{"formula": "amorphous Si2N2O (1.7 NH2/nm², 3.4 OH/nm², 3.4 NH/nm²)", "case": "reaction O-H* + MoO2Cl2 → O-MoO2Cl* + HCl at a full inhibitor layer of (dimethylamino)trimethylsilane (bound by SiMe3(NMe2) + H* → SiC3H9* + C2H7N; 2.5 per nm²), A = 1.18 nm², P = 10 Pa", "xc": "transition-state theory on rev-vdW-DF2//r2SCAN+rVV10", "remark": "not checked against measurements; its edge-sharing tetrahedra may be unusually reactive; one patch of a glass that a learned potential made; the slab has a lower form; with estimated vibrations", "Arrhenius activation energy at 400 °C, relative to the adsorbed state [eV]": 1.36, "log k (base 10, k in s⁻¹) for the surface reaction from the adsorbed state at 400 °C": 0.9, "log10(k_rev/s⁻¹) at 400 °C": 12.2, "base-10 logarithm of the reactive sticking coefficient, 400 °C": -13.9}
{"formula": "amorphous WO3 slab with a surface OH density of 4.1 per nm², modeling the native oxide on tungsten", "case": "reaction OH* + H2 → H* + H2O, A = 1.46 nm², P = 10 Pa", "xc": "transition-state theory on optB88-vdW//r2SCAN+rVV10", "remark": "r2SCAN+rVV10 missed its lab check on barriers; an upper limit; from a constrained structure, not a true saddle; one patch of a glass that a learned potential made; with estimated vibrations", "Arrhenius activation energy at 250 °C, relative to the adsorbed state [eV]": 1.69, "log k (base 10, k in s⁻¹) for the surface reaction from the adsorbed state at 250 °C": -4.0, "base-10 logarithm of the reactive sticking coefficient, 250 °C": -17.1}
{"formula": "clean tungsten (110) surface", "case": "reaction Ta(NtBu)(NMe2)3 → C10H26N4Ta* + H* (by C-H scission; Ta(NtBu)(NMe2)3 = (tert-butylimido)tris(dimethylamido)tantalum) at a full inhibitor layer of butanethiol (bound by BuSH → C4H9* + S* + ½ H2; 2.7 per nm²), A = 1.48 nm², P = 10 Pa", "xc": "transition-state theory on r2SCAN+rVV10", "remark": "not checked against measurements; with estimated vibrations", "Arrhenius activation energy at 250 °C, relative to the adsorbed state [eV]": 1.11, "base-10 logarithm of the Arrhenius A factor for reaction from the adsorbed precursor state in s⁻¹ at 250 °C": 9.1, "log k (base 10, k in s⁻¹) for the surface reaction from the adsorbed state at 250 °C": -1.6, "log10(k_rev/s⁻¹) at 250 °C": 8.8, "base-10 logarithm of the reactive sticking coefficient, 250 °C": -13.6}
{"formula": "clean ruthenium (0001) surface", "case": "reaction Ru(EtCp)2 → C14H17Ru* + H* (by C-H scission; Ru(EtCp)2 = bis(ethylcyclopentadienyl)ruthenium) at a full inhibitor layer of methanethiol (bound by MeSH → CH3S* + ½ H2; 6.3 per nm²), less one molecule per cell,, A = 1.57 nm², P = 10 Pa", "xc": "transition-state theory on rev-vdW-DF2//r2SCAN+rVV10", "remark": "not checked against measurements; with estimated vibrations", "Arrhenius activation energy at 250 °C, relative to the adsorbed state [eV]": 1.00, "log k (base 10, k in s⁻¹) for the surface reaction from the adsorbed state at 250 °C": 3.2, "log10(k_rev/s⁻¹) at 250 °C": 8.4, "base-10 logarithm of the reactive sticking coefficient, 250 °C": -9.6}
{"formula": "amorphous HfO2 surface bearing 6.7 OH groups per nm²", "case": "reaction [C2H3O2]* + Ru(tmm)(CO)3 → [C2H3O2]Ru(tmm)(CO)2* + CO (Ru(tmm)(CO)3 = tricarbonyl(trimethylenemethane)ruthenium) at a full inhibitor layer of acetic acid (bound by AcOH + OH* → C2H3O2* + H2O; 6.7 per nm²), A = 1.19 nm², P = 10 Pa", "xc": "transition-state theory on r2SCAN+rVV10", "remark": "not checked against measurements; an unconfirmed saddle; one patch of a glass that a learned potential made; with estimated vibrations", "Arrhenius activation energy at 250 °C, relative to the adsorbed state [eV]": 1.91, "base-10 logarithm of the Arrhenius A factor for reaction from the adsorbed precursor state in s⁻¹ at 250 °C": 13.2, "log k (base 10, k in s⁻¹) for the surface reaction from the adsorbed state at 250 °C": -5.2, "log10(k_rev/s⁻¹) at 250 °C": 5.9, "base-10 logarithm of the reactive sticking coefficient, 250 °C": -17.6}
{"formula": "amorphous Al2O3 surface bearing 7.2 OH groups per nm²", "case": "reaction [C4H12NSi]* + Mo(cht)(CO)3 → [C4H12NSi]Mo(cht)(CO)2* + CO (Mo(cht)(CO)3 = tricarbonyl(cycloheptatriene)molybdenum) at a full inhibitor layer of bis(dimethylamino)dimethylsilane (bound by SiMe2(NMe2)2 + H* → SiC4H12N* + C2H7N; 1.8 per nm²), A = 1.11 nm², P = 10 Pa", "xc": "transition-state theory on r2SCAN+rVV10", "remark": "not checked against measurements; a spectator ligand has slipped on or left its metal; an unconfirmed saddle; one patch of a glass that a learned potential made; the slab has a lower form; with estimated vibrations", "Arrhenius activation energy at 250 °C, relative to the adsorbed state [eV]": 1.79, "base-10 logarithm of the Arrhenius A factor for reaction from the adsorbed precursor state in s⁻¹ at 250 °C": 11.8, "log k (base 10, k in s⁻¹) for the surface reaction from the adsorbed state at 250 °C": -5.4, "log10(k_rev/s⁻¹) at 250 °C": 10.4, "base-10 logarithm of the reactive sticking coefficient, 250 °C": -17.9}
{"formula": "methylated amorphous SiO2 (a model of SiOCH), with 2.8 Si-CH3 and 1.4 OH per nm², carrying the product of O-H* + Ru(PhEt)(Et-chd) → O-Ru(PhEt)(Et-chd·H)*", "case": "reaction Ru(PhEt)(Et-chd·H)* + H2 → Ru(Et-chd·H)(H2)* + PhEt (with further changes of bonds), A = 1.45 nm², P = 10 Pa", "xc": "transition-state theory on ωB97M-V//r2SCAN+rVV10", "remark": "not checked against measurements; a lower path may exist; a structure isn't fully relaxed; an unconfirmed saddle; one patch of a glass that a learned potential made; the saddle may be that of another motion; the slab may have a lower form; with estimated vibrations", "Arrhenius activation energy at 250 °C, relative to the adsorbed state [eV]": 1.21, "log k (base 10, k in s⁻¹) for the surface reaction from the adsorbed state at 250 °C": -2.0, "base-10 logarithm of the reactive sticking coefficient, 250 °C": -13.9}
{"formula": "amorphous Si3N4 surface with 4.3 NH2 nm⁻² and 4.3 NH nm⁻²", "case": "reaction N-H* + HfCl4 → N-HfCl3* + HCl at a full inhibitor layer of 2,2,6,6-tetramethyl-3,5-heptanedione (enol) (bound by Hthd + NH2* → C11H19O2* + NH3; 1.7 per nm²), less one molecule per cell,, A = 1.16 nm², P = 10 Pa", "xc": "transition-state theory on HSE06-D3(BJ)//r2SCAN+rVV10", "remark": "not checked against measurements; its edge-sharing tetrahedra may be unusually reactive; one patch of a glass that a learned potential made; the reference layer relaxed to a lower form; the slab has a lower form; with estimated vibrations", "Arrhenius activation energy at 250 °C, relative to the adsorbed state [eV]": 1.20, "log k (base 10, k in s⁻¹) for the surface reaction from the adsorbed state at 250 °C": 1.5, "log10(k_rev/s⁻¹) at 250 °C": 10.3, "kB T² d ln k_des/dT for the gaseous product at 250 °C [eV]": 0.39, "log10 of the first-order rate constant for desorption of the gaseous product in s⁻¹ at 250 °C": 12.0, "base-10 logarithm of the reactive sticking coefficient, 250 °C": 0.0}
{"formula": "bare TiN(100)", "case": "reaction Mo(NMe2)4 → C8H23MoN4* + H* (by C-H scission, on the surface's metal atoms; Mo(NMe2)4 = tetrakis(dimethylamido)molybdenum) at a full inhibitor layer of aniline (bound by aniline → C6H6N* + ½ H2; 4.5 per nm²), less one molecule per cell,, 1.78 nm² cell, gas at 10 Pa", "xc": "transition-state theory on optB88-vdW//r2SCAN+rVV10", "remark": "not checked against measurements; from a constrained structure, not a true saddle; with estimated vibrations", "Arrhenius activation energy at 250 °C, relative to the adsorbed state [eV]": 1.74, "log k (base 10, k in s⁻¹) for the surface reaction from the adsorbed state at 250 °C": -8.7, "base-10 logarithm of the reactive sticking coefficient, 250 °C": -18.1}
{"formula": "bare Cu(111)", "case": "reaction Ru(tmm)(CO)3 → Ru(tmm)(CO)2* + CO* (Ru(tmm)(CO)3 = tricarbonyl(trimethylenemethane)ruthenium) at a full inhibitor layer of trichloro(propyl)silane (bound by Si(nPr)Cl3 → SiC3H7Cl2* + Cl*; 2.0 per nm²), 1.48 nm² cell, gas at 10 Pa", "xc": "transition-state theory on rev-vdW-DF2//r2SCAN+rVV10", "remark": "not checked against measurements; a spectator ligand has slipped on or left its metal; the inhibitors move aside, over an unknown barrier; with estimated vibrations", "Arrhenius activation energy at 250 °C, relative to the adsorbed state [eV]": 2.05, "log k (base 10, k in s⁻¹) for the surface reaction from the adsorbed state at 250 °C": -6.7, "log10(k_rev/s⁻¹) at 250 °C": 12.7, "log10 of the forward turnover frequency in s⁻¹ at 250 °C, neglecting the reverse reaction": -16.7}
{"formula": "clean molybdenum (110) surface", "case": "reaction C6H6 → C6H5* + H* (by C-H scission), A = 1.12 nm², P = 10 Pa", "xc": "transition-state theory on r2SCAN+rVV10", "remark": "this method missed its lab check on sticking probabilities", "Arrhenius activation energy at 250 °C, relative to the adsorbed state [eV]": 0.80, "base-10 logarithm of the Arrhenius A factor for reaction from the adsorbed precursor state in s⁻¹ at 250 °C": 13.4, "log k (base 10, k in s⁻¹) for the surface reaction from the adsorbed state at 250 °C": 5.7, "log10(k_rev/s⁻¹) at 250 °C": 4.7, "base-10 logarithm of the reactive sticking coefficient, 250 °C": 0.0}
{"formula": "amorphous TiO2 surface bearing 4.1 OH groups per nm²", "case": "reaction O-H* + Ru(tmm)(CO)3 → O-Ru(CO)3(tmm·H)* (Ru(tmm)(CO)3 = tricarbonyl(trimethylenemethane)ruthenium) at a full inhibitor layer of 3-hexyne (bound by hexyne + H* → C6H11*; 2.7 per nm²), less one molecule per cell,, A = 1.46 nm², P = 10 Pa", "xc": "transition-state theory on optB88-vdW//r2SCAN+rVV10", "remark": "not checked against measurements; one patch of a glass that a learned potential made; with estimated vibrations", "Arrhenius activation energy at 250 °C, relative to the adsorbed state [eV]": 1.05, "log k (base 10, k in s⁻¹) for the surface reaction from the adsorbed state at 250 °C": 2.1, "log10(k_rev/s⁻¹) at 250 °C": 2.0, "log10 of the forward turnover frequency in s⁻¹ at 250 °C, neglecting the reverse reaction": -3.8}
{"formula": "clean cobalt (0001) surface", "case": "reaction CoCp2 → C10H9Co* + H* (by C-H scission; CoCp2 = bis(cyclopentadienyl)cobalt) at a full inhibitor layer of (dimethylamino)trimethylsilane (bound by SiMe3(NMe2) → SiC5H14N* + ½ H2; 2.0 per nm²), less one molecule per cell,, A = 1.47 nm², P = 10 Pa", "xc": "transition-state theory on rev-vdW-DF2//r2SCAN+rVV10", "remark": "not checked against measurements; its electronic state is in doubt; with estimated vibrations", "Arrhenius activation energy at 250 °C, relative to the adsorbed state [eV]": 0.18, "log k (base 10, k in s⁻¹) for the surface reaction from the adsorbed state at 250 °C": 9.5, "log10(k_rev/s⁻¹) at 250 °C": 4.8, "base-10 logarithm of the reactive sticking coefficient, 250 °C": 0.0}